Computed values

We ran one-shot HSE06 on r²SCAN+rVV10 orbitals and geometries on a freestanding (100)-oriented monoclinic Hf₀.₅Zr₀.₅O₂ (P21/c) thin film with a thickness of 12 cation layers (Hf and Zr alternating from plane to plane, clean and uncapped) (remark: not checked against measurements) and found that its surface energy (mean of both faces) is 1.72 J/m² and its energy relative to the bulk monoclinic (P21/c) phase is 244.9 meV per cation.

We ran r²SCAN on r²SCAN+rVV10 geometries on an unsupported (001) nanosheet comprising 4 cationic layers of orthorhombic Pca21-ZrO₂ (P ∥ c, 2 H₂O(ads) per face and 1 H⁺ transferred (+ face → − face) per 27 Å² cell) (remark: not checked against measurements) and found that its surface energy (mean of both faces, relative to the crystal and free H2O at 0 K) is -0.23 J/m², its energy relative to the bulk monoclinic (P21/c) phase and free H2O at 0 K is -46.1 meV per cation and its energy of the crystal that it was cut from relative to the bulk monoclinic (P21/c) phase is 50.0 meV per cation.

We ran PBEsol on r²SCAN+rVV10 geometries on a freestanding (111)-oriented monoclinic HfO₂ (P21/c) thin film with a thickness of 3 cation layers (surface oxygen replaced by fluorine (2 F per O), 4 O exchanged per side per 49 Å²) (remark: not checked against measurements) and found that its surface energy (mean of both faces, relative to the crystal and free HF and H2O at 0 K) is -0.64 J/m², its energy relative to the bulk monoclinic (P21/c) phase and free HF and H2O at 0 K is -321.9 meV per cation, its energy change from the bare film (per O replaced by 2 F, taking up HF and giving off H2O, negative if favorable) is -1.532 eV and its magnitude of the difference between its faces' vacuum levels is 0.00 eV.

When a free-standing (112)-oriented anatase TiO₂ film (I41/amd, 6 cation layers thick) (clean film held at -2% biaxial lattice strain) is calculated with one-shot HSE06 on r²SCAN+rVV10 orbitals and geometries (remark: not checked against measurements), the surface energy (mean of both faces, relative to the equally strained crystal) is 0.93 J/m².